Relaxed structures from a DFT study of Ni on B's site at the perfect screw dislocation in BN (F-43m)

They can include metastable forms and reference structures, such as a clean host or a free molecule. Learned potentials proposed many of the starting structures, and made any amorphous part.

The defect in the dipole's cell (B287N288Ni, net moment 1 μB), relaxed in r2SCAN:
576
Lattice="13.5706 -12.5353 1.2763 13.1723 12.5353 -1.2763 0 0 10.2107" pbc="T T T"
N 7.883 5.996 -0.605
B 9.373 6.502 -0.48
N 9.373 8.053 -0.461
B 18.258 6.561 -0.419
N 10.876 3.887 -0.35
N 15.309 3.931 -0.258
B 12.35 4.421 -0.305
B 16.776 4.472 -0.307
N 12.345 5.983 -0.333
N 16.778 6.031 -0.345
B 13.818 6.52 -0.307
N 13.813 8.083 -0.286
B 10.852 8.577 -0.347
B 15.283 8.622 -0.279
N 10.849 10.133 -0.266
N 18.224 1.875 -0.191
B 15.316 2.366 -0.171
N 15.267 10.188 -0.205
B 12.306 10.676 -0.184
N 13.866 1.822 -0.143
N 12.471 -0.291 0.037
N 16.848 -0.243 0.047
B 9.506 0.195 0.013
B 25.09 0.222 -0.013
B 2.745 0.284 0.013
B 13.909 0.253 -0.006
B 18.263 0.314 -0.016
B 16.911 -1.815 0.206
N 8.152 -0.384 0.247
B 7.049 0.389 0.24
N 2.712 1.851 0.157
B 4.162 2.399 0.243
N 11.046 -2.399 0.254
N 4.162 3.953 0.335
B 19.943 -3.902 0.514
N 19.936 -2.339 0.467
B 8.084 -1.857 0.482
N 7.131 1.866 0.503
B 22.002 2.338 0.465
N 22.005 3.895 0.506
B 5.639 4.477 0.455
B 7.13 6.535 0.603
B 6.573 -3.894 0.769
N 6.571 -2.332 0.814
B 21.448 -1.856 0.783
N 20.475 1.873 0.831
B 8.649 2.333 0.792
N 8.64 3.895 0.764
B 19.001 4.486 0.842
N 10.12 5.972 0.844
N 19.004 6.037 0.813
N 5.084 -4.414 0.87
B 10.127 4.413 0.866
B 11.6 6.5 0.92
N 11.598 8.058 0.942
N 21.515 -0.381 1.012
N 13.098 3.906 1.007
N 17.519 3.956 0.962
B 14.566 4.445 1.005
N 14.562 6.008 0.973
B 16.035 6.546 0.951
N 16.03 8.109 0.968
B 13.068 8.596 0.998
B 3.553 -1.807 1.078
B 20.408 0.392 1.062
N 11.658 1.798 1.086
N 16.061 1.849 1.136
B 13.114 2.339 1.09
B 17.505 2.397 1.063
N 13.057 10.16 1.071
B 14.514 10.704 1.11
N 25.851 -0.291 1.224
N 3.501 -0.234 1.244
B 22.875 0.194 1.241
N 10.289 -0.319 1.346
N 14.663 -0.265 1.314
N 19.06 -0.21 1.327
B 11.715 0.224 1.272
B 0.551 0.254 1.275
B 4.925 0.324 1.325
B 16.099 0.281 1.274
N 11.86 -10.74 1.443
B 14.703 -1.833 1.44
B 13.322 -10.196 1.451
N 13.302 -8.631 1.54
B 14.771 -8.091 1.55
B 13.263 -3.939 1.55
N 13.249 -2.375 1.473
B 10.297 -1.878 1.528
N 4.911 1.88 1.517
N 14.764 -6.528 1.582
B 11.798 -6.036 1.626
B 16.237 -5.992 1.609
N 11.795 -4.476 1.602
N 16.229 -4.429 1.589
B 17.705 -3.899 1.633
N 17.684 -2.33 1.558
B 19.154 -1.798 1.593
N 22.8 1.778 1.571
B 10.323 -8.126 1.674
N 10.318 -6.564 1.701
N 8.836 -2.417 1.703
B 6.368 2.412 1.704
N 19.212 -6.508 1.756
B 8.827 -3.947 1.774
N 6.389 3.947 1.78
N 20.7 -4.444 1.872
B 21.253 4.443 1.877
N 7.884 5.995 1.948
B 7.326 -5.991 1.954
N 7.326 -4.436 1.962
B 22.199 -3.951 2.049
B 7.885 4.44 1.951
N 22.207 -2.418 2.114
N 19.753 3.952 2.075
B 9.374 6.501 2.073
B 18.261 6.559 2.131
N 9.376 8.049 2.092
B 4.335 -3.895 2.203
B 5.788 -1.793 2.247
N 9.427 1.779 2.23
B 19.733 2.415 2.163
N 10.876 3.888 2.203
B 12.35 4.421 2.248
B 16.782 4.472 2.243
N 12.344 5.984 2.22
N 16.78 6.031 2.208
B 13.818 6.521 2.246
B 10.854 8.575 2.204
N 4.318 -2.324 2.278
B 23.672 -1.883 2.285
N 18.272 1.879 2.341
B 10.893 2.317 2.285
N 15.312 3.932 2.296
N 13.812 8.084 2.267
B 15.282 8.622 2.274
N 10.855 10.128 2.281
N 15.266 10.189 2.347
N 13.869 1.823 2.412
B 15.322 2.367 2.383
B 12.312 10.674 2.366
N 1.308 -0.263 2.512
N 23.668 -0.322 2.458
N 5.699 -0.204 2.527
B 25.1 0.221 2.535
B 13.911 0.254 2.548
B 18.29 0.323 2.526
N 12.472 -0.291 2.591
N 16.866 -0.237 2.597
B 9.506 0.195 2.566
B 2.748 0.284 2.563
N 14.08 -10.713 2.687
B 15.535 -10.168 2.729
B 12.5 -1.857 2.727
N 2.717 1.852 2.706
B 11.099 -10.218 2.795
N 15.52 -8.604 2.816
B 12.555 -8.115 2.849
N 14.011 -4.452 2.836
B 15.48 -3.914 2.833
N 11.046 -2.4 2.807
N 15.461 -2.348 2.759
B 16.92 -1.809 2.758
N 8.152 -0.384 2.8
B 7.049 0.389 2.793
B 4.165 2.399 2.794
N 11.08 -8.65 2.889
B 16.987 -8.065 2.874
N 12.546 -6.552 2.88
N 16.984 -6.506 2.907
B 14.019 -6.015 2.858
B 11.05 -3.957 2.891
N 4.163 3.954 2.887
B 9.573 -6.034 3.027
B 18.464 -5.98 2.985
N 9.574 -4.485 3.005
N 18.459 -4.42 2.967
N 19.943 -2.336 3.019
B 8.084 -1.857 3.034
B 22.03 2.337 3.007
B 5.639 4.477 3.007
B 19.946 -3.9 3.065
N 7.131 1.866 3.055
N 22.017 3.894 3.056
N 8.081 -6.538 3.159
B 7.131 6.536 3.155
B 6.574 -3.896 3.32
B 21.457 -1.861 3.335
B 8.649 2.333 3.345
N 8.64 3.895 3.317
N 5.085 -4.416 3.423
N 6.571 -2.333 3.368
N 20.507 1.869 3.373
B 10.127 4.413 3.419
B 19.01 4.478 3.394
N 10.12 5.972 3.397
N 19.011 6.029 3.363
N 17.531 3.954 3.512
N 14.561 6.009 3.525
B 11.6 6.5 3.473
B 16.035 6.546 3.502
N 11.597 8.059 3.496
N 16.03 8.11 3.52
B 3.553 -1.807 3.631
N 21.532 -0.386 3.56
B 20.428 0.387 3.61
N 11.658 1.798 3.638
B 13.114 2.34 3.642
B 17.536 2.399 3.607
N 13.098 3.906 3.559
B 14.566 4.446 3.556
B 13.067 8.597 3.552
N 13.056 10.16 3.625
N 16.081 1.851 3.685
B 14.513 10.704 3.664
N 25.864 -0.295 3.77
N 3.501 -0.234 3.797
B 11.715 0.224 3.824
B 22.895 0.182 3.775
B 0.561 0.253 3.823
B 16.113 0.284 3.825
N 10.289 -0.319 3.899
N 14.67 -0.262 3.865
N 19.076 -0.207 3.878
B 4.925 0.324 3.878
N 11.875 -10.739 3.991
B 13.334 -10.196 4
N 13.251 -2.373 4.026
B 14.707 -1.831 3.992
N 13.309 -8.629 4.091
B 14.775 -8.089 4.102
N 14.766 -6.526 4.134
N 16.232 -4.427 4.142
B 13.265 -3.937 4.102
N 17.69 -2.327 4.11
B 10.297 -1.879 4.08
B 19.162 -1.796 4.146
N 22.832 1.774 4.089
N 4.91 1.88 4.07
B 10.334 -8.123 4.227
B 11.802 -6.034 4.179
B 16.239 -5.99 4.161
N 11.796 -4.475 4.155
B 17.708 -3.897 4.185
N 10.323 -6.564 4.254
N 19.213 -6.507 4.309
B 8.828 -3.95 4.326
N 8.836 -2.419 4.255
B 6.368 2.412 4.256
N 6.389 3.947 4.333
N 20.702 -4.444 4.424
B 21.266 4.441 4.435
B 7.329 -5.999 4.506
N 7.329 -4.443 4.511
B 7.884 4.44 4.504
N 7.884 5.995 4.501
B 22.201 -3.953 4.601
N 19.767 3.948 4.633
B 9.374 6.501 4.626
N 9.374 8.05 4.647
N 22.213 -2.424 4.665
B 19.761 2.422 4.731
B 18.261 6.557 4.682
B 4.335 -3.895 4.755
N 4.317 -2.324 4.831
B 23.683 -1.894 4.829
B 5.787 -1.792 4.798
N 9.427 1.779 4.782
B 10.893 2.317 4.837
N 10.876 3.888 4.756
N 15.313 3.932 4.844
B 12.35 4.421 4.8
B 16.781 4.472 4.793
N 12.344 5.984 4.773
N 16.78 6.03 4.758
B 13.817 6.521 4.799
N 13.812 8.084 4.82
B 10.852 8.576 4.76
B 15.282 8.622 4.827
N 10.851 10.13 4.84
N 18.296 1.879 4.899
B 15.323 2.367 4.929
N 15.265 10.189 4.901
B 12.307 10.675 4.923
N 23.694 -0.345 4.987
N 13.87 1.823 4.96
N 1.306 -0.263 5.067
N 12.473 -0.29 5.142
N 5.698 -0.204 5.08
N 16.875 -0.234 5.149
B 9.505 0.195 5.118
B 25.122 0.216 5.077
B 2.746 0.284 5.118
B 13.912 0.254 5.098
B 18.305 0.323 5.079
N 14.099 -10.712 5.232
B 11.135 -10.219 5.331
B 15.544 -10.167 5.278
N 15.464 -2.346 5.311
B 12.5 -1.857 5.278
B 16.924 -1.808 5.31
B 7.049 0.389 5.346
N 2.716 1.852 5.261
B 4.163 2.399 5.348
N 11.093 -8.649 5.437
N 15.524 -8.603 5.367
B 12.563 -8.113 5.401
B 16.989 -8.064 5.427
N 12.55 -6.55 5.432
B 14.021 -6.013 5.411
N 14.013 -4.45 5.389
B 11.051 -3.956 5.443
B 15.482 -3.913 5.385
N 11.046 -2.4 5.359
N 8.152 -0.385 5.352
N 4.163 3.954 5.44
N 16.986 -6.505 5.459
B 18.464 -5.98 5.537
N 18.46 -4.419 5.519
B 22.138 2.328 5.495
B 9.577 -6.033 5.58
N 9.575 -4.484 5.558
B 19.947 -3.9 5.618
N 19.946 -2.334 5.572
B 8.083 -1.858 5.586
N 7.131 1.866 5.609
N 22.043 3.885 5.603
B 5.639 4.477 5.56
N 8.086 -6.54 5.711
B 7.13 6.535 5.708
B 6.573 -3.896 5.871
N 6.571 -2.333 5.918
B 21.465 -1.863 5.884
B 8.648 2.333 5.897
N 8.639 3.895 5.869
N 19.007 6.031 5.913
N 5.085 -4.417 5.974
N 20.545 1.859 5.983
B 10.127 4.413 5.972
B 19.002 4.48 5.952
N 10.12 5.972 5.95
B 11.599 6.501 6.026
N 21.554 -0.389 6.096
N 13.098 3.906 6.11
N 17.523 3.954 6.061
B 14.566 4.445 6.107
N 14.562 6.009 6.077
B 16.035 6.545 6.054
N 11.596 8.059 6.05
N 16.03 8.109 6.072
B 13.066 8.597 6.105
B 3.552 -1.807 6.184
B 20.446 0.374 6.182
N 11.658 1.798 6.19
N 16.068 1.85 6.228
B 13.114 2.34 6.192
B 17.515 2.398 6.153
N 13.054 10.161 6.18
B 14.511 10.704 6.218
N 25.856 -0.294 6.329
B 22.949 0.157 6.278
N 14.667 -0.263 6.415
N 3.5 -0.234 6.351
N 19.083 -0.209 6.442
B 11.715 0.225 6.376
B 0.554 0.254 6.382
B 4.924 0.324 6.431
B 16.106 0.282 6.372
N 11.93 -10.74 6.516
B 13.358 -10.196 6.541
B 14.705 -1.832 6.543
N 10.289 -0.319 6.451
N 23.015 1.695 6.463
N 13.316 -8.627 6.643
N 13.251 -2.373 6.577
B 10.297 -1.878 6.632
N 4.909 1.88 6.624
B 14.777 -8.088 6.655
N 14.768 -6.525 6.687
B 11.803 -6.033 6.733
B 16.239 -5.99 6.714
N 11.797 -4.473 6.707
N 16.232 -4.427 6.694
B 13.265 -3.937 6.654
B 17.707 -3.898 6.738
N 17.689 -2.328 6.663
B 19.163 -1.799 6.701
B 10.346 -8.121 6.781
N 10.326 -6.561 6.807
N 8.836 -2.417 6.806
B 6.367 2.412 6.809
N 19.212 -6.508 6.861
B 8.828 -3.948 6.877
N 6.389 3.947 6.886
N 20.7 -4.444 6.978
B 21.248 4.47 7.01
B 7.324 -5.989 7.055
N 7.327 -4.437 7.061
B 7.884 4.44 7.057
N 7.883 5.995 7.053
B 22.198 -3.951 7.156
N 22.204 -2.418 7.222
N 19.737 3.954 7.194
B 9.373 6.502 7.179
B 18.259 6.559 7.236
N 9.373 8.052 7.199
B 4.335 -3.895 7.307
N 9.427 1.779 7.335
B 19.665 2.426 7.334
N 10.876 3.888 7.308
B 16.777 4.471 7.347
N 12.344 5.984 7.326
N 16.779 6.03 7.311
B 10.851 8.577 7.313
N 4.317 -2.325 7.383
B 23.671 -1.884 7.396
B 5.787 -1.793 7.351
N 18.232 1.875 7.436
B 10.893 2.317 7.389
N 15.31 3.931 7.397
B 12.35 4.421 7.352
B 13.818 6.521 7.351
N 13.812 8.084 7.372
B 15.282 8.622 7.379
N 10.848 10.132 7.395
N 13.868 1.823 7.512
B 15.318 2.366 7.481
N 15.266 10.188 7.453
B 12.305 10.676 7.477
N 1.304 -0.263 7.622
N 23.667 -0.331 7.565
N 5.698 -0.204 7.632
B 25.097 0.22 7.647
B 13.91 0.254 7.65
B 18.277 0.313 7.628
N 12.472 -0.29 7.694
N 16.858 -0.241 7.698
B 9.505 0.195 7.67
B 2.744 0.284 7.672
N 14.09 -10.713 7.793
B 11.189 -10.23 7.849
B 15.538 -10.168 7.836
B 12.5 -1.857 7.831
N 2.713 1.851 7.816
Ni 21.86 2.118 7.801
N 15.522 -8.604 7.922
N 14.012 -4.451 7.941
B 15.479 -3.916 7.938
N 11.046 -2.399 7.911
N 15.459 -2.35 7.863
B 16.916 -1.814 7.861
N 8.152 -0.384 7.905
B 7.049 0.389 7.898
B 4.162 2.399 7.902
N 11.093 -8.653 7.988
B 12.558 -8.113 7.957
B 16.987 -8.065 7.98
N 12.55 -6.549 7.985
N 16.984 -6.507 8.013
B 14.02 -6.014 7.963
B 11.051 -3.954 7.996
N 4.162 3.953 7.993
B 9.575 -6.027 8.132
B 18.463 -5.981 8.09
N 9.574 -4.48 8.109
N 18.457 -4.422 8.073
N 19.935 -2.338 8.125
B 8.083 -1.857 8.139
B 5.638 4.477 8.113
B 19.943 -3.902 8.171
N 7.131 1.866 8.161
N 21.996 4.023 8.191
N 8.073 -6.518 8.254
B 7.129 6.536 8.261
B 6.572 -3.895 8.424
B 21.441 -1.853 8.433
N 8.64 3.895 8.422
N 5.084 -4.416 8.526
N 6.571 -2.333 8.471
B 8.649 2.333 8.45
B 10.127 4.413 8.525
B 18.992 4.488 8.512
N 10.12 5.973 8.502
N 19.003 6.037 8.47
N 20.27 1.839 8.614
N 17.515 3.954 8.618
N 14.562 6.008 8.63
B 11.6 6.5 8.578
B 16.035 6.545 8.608
N 11.597 8.059 8.602
N 16.03 8.109 8.625
B 3.552 -1.807 8.736
N 21.49 -0.364 8.661
N 11.658 1.798 8.743
B 13.113 2.339 8.746
B 17.499 2.396 8.72
N 13.098 3.905 8.663
B 14.565 4.445 8.661
B 13.067 8.597 8.657
N 13.055 10.16 8.732
B 20.346 0.369 8.778
N 16.059 1.848 8.787
B 14.512 10.704 8.77
N 25.85 -0.293 8.886
N 3.5 -0.234 8.903
B 11.714 0.225 8.928
B 22.87 0.191 8.9
B 0.549 0.253 8.936
B 16.099 0.28 8.928
N 10.289 -0.319 9.004
N 14.663 -0.265 8.969
N 19.025 -0.244 9.004
B 4.924 0.324 8.984
N 11.883 -10.743 9.097
B 13.332 -10.198 9.113
N 13.25 -2.374 9.13
B 14.703 -1.833 9.097
N 13.307 -8.631 9.2
B 14.772 -8.091 9.209
N 14.764 -6.529 9.24
N 16.227 -4.432 9.247
B 13.264 -3.937 9.207
N 17.676 -2.34 9.217
B 10.297 -1.878 9.185
N 4.909 1.88 9.176
B 10.309 -8.114 9.342
B 11.801 -6.029 9.284
B 16.236 -5.993 9.267
N 11.797 -4.471 9.26
B 17.701 -3.904 9.291
B 19.139 -1.811 9.255
N 22.813 1.737 9.266
N 10.328 -6.547 9.358
N 19.212 -6.508 9.414
B 8.827 -3.947 9.431
N 8.836 -2.416 9.36
B 6.367 2.412 9.362
N 6.389 3.947 9.438
N 20.699 -4.443 9.53
B 21.253 4.454 9.529
B 7.322 -5.987 9.616
N 7.326 -4.436 9.617
B 7.884 4.44 9.609
B 22.195 -3.947 9.706
N 19.733 3.962 9.744
N 22.2 -2.411 9.771
B 4.335 -3.895 9.86
N 4.318 -2.325 9.936
B 23.668 -1.883 9.946
B 5.788 -1.792 9.904
N 9.427 1.779 9.888
B 10.893 2.317 9.942
B 19.666 2.419 9.859
N 23.66 -0.328 10.124
N 1.303 -0.263 10.174
N 5.699 -0.204 10.185
N 14.081 -10.713 10.35
B 11.087 -10.216 10.442
B 15.534 -10.168 10.39
N 15.456 -2.352 10.417
B 12.499 -1.857 10.384
N 11.072 -8.65 10.546
N 15.519 -8.605 10.475
B 12.55 -8.116 10.507
B 16.986 -8.065 10.533
N 12.545 -6.552 10.538
B 14.017 -6.016 10.516
N 14.01 -4.453 10.495
B 11.05 -3.954 10.549
B 15.477 -3.917 10.491
N 16.983 -6.508 10.566
B 18.462 -5.982 10.643
N 18.456 -4.422 10.626
B 9.571 -6.026 10.686
N 9.573 -4.479 10.664
N 8.071 -6.519 10.828
